Crystal; Symmetry; Case; Method; Remark; Binding energy to the dislocation (positive if they attract, Fermi level 0.09 eV above the valence band) [eV]; Binding energy to the dislocation (positive if they attract, Fermi level 0.97 eV above the valence band) [eV]
cubic Si (elemental silicon); Fd-3m; Ru_Si at the 90° Shockley partial, Burgers vector 1/6⟨112⟩, line along ⟨110⟩, glide plane (111), core structure: glide set, with the double-period reconstruction, one defect per 15.4 Å of line; HSE06 on r2SCAN geometries; the same calculation in r2SCAN missed its lab check; 0.38; 0.82